DFT results

Q: What does r2SCAN+rVV10 give for a two-dimensional (2D) nanosheet of monoclinic InSe (number of layers: 3)?
A: The E_vac − E_VBM is 5.66 eV.

Q: What does PET-OMat-S (machine-learned potential) give for a (001)-oriented pyrite-type PdSe₂ surface (6.3 Å thick film)?
A: The γ_surf is 0.19 J/m^2.

Q: What does PBE0@PBE give for a sheet of In3AlGa2Se4Te2 (remark: doubtful)?
A: The electron affinity χ is 3.34 eV.

Task: estimate the HSE03 result for a two-dimensional (2D) nanosheet of Hf₂ZrSeS₅.
Answer: E_vac − E_VBM 6.61 eV